{"compound": "Pt4Ni", "space_group": "I4/m", "system": "neutral vacancy on the nickel sublattice (V_Ni), 30-site supercell", "method": "HSE06", "net μ_spin per cell [μB]": 16.61, "maximum spin magnetic moment on a single atom [μB]": 1.415}
{"compound": "TeO3", "space_group": "R-3c", "system": "lutetium substituting for tellurium (Lu_Te), doped with 25% lutetium", "method": "HLE17", "net μ_spin per cell [μB]": 3, "maximum spin magnetic moment on a single atom [μB]": 0.446}
{"compound": "Ba5Co5O14", "space_group": "P-3m1", "system": "S substituting for O (site 1 of 3), 1 in 14", "method": "mBEEF", "net μ_spin per cell [μB]": 11, "maximum spin magnetic moment on a single atom [μB]": 2.939}
{"compound": "MoFeIr6", "space_group": "P4/mmm", "system": "neutral vacancy on the molybdenum sublattice (V_Mo), 32-site supercell", "method": "r2SCAN", "remark": "not the ground state; doubtful", "net μ_spin per cell [μB]": 14.68}
{"compound": "BN", "space_group": "F-43m", "system": "Co substituting for B, 6.25% Co", "method": "r2SCAN+rVV10", "net μ_spin per cell [μB]": 2, "maximum spin magnetic moment on a single atom [μB]": 1.548}
{"compound": "ordered Mg0.5Zn0.5Se", "space_group": "Cm", "system": "neutral vacancy on the magnesium sublattice (V_Mg) (site 2 of 4), 32-site supercell", "method": "r2SCAN+D4", "net μ_spin per cell [μB]": 2, "maximum spin magnetic moment on a single atom [μB]": 0.331}
{"compound": "beta′-MoO3", "space_group": "P2_1/c", "system": "cobalt substituting for molybdenum (Co_Mo) (site 1 of 2), 1 in every 8 substituted", "method": "r2SCAN", "net μ_spin per cell [μB]": 3, "maximum spin magnetic moment on a single atom [μB]": 1.310}
{"compound": "CrMn2SbO6", "space_group": "P2_1/c", "system": "neutral vacancy on the oxygen sublattice (V_O) (site 2 of 3), 40-site supercell", "method": "r2SCAN", "remark": "not the ground state", "net μ_spin per cell [μB]": 52, "maximum spin magnetic moment on a single atom [μB]": 4.350}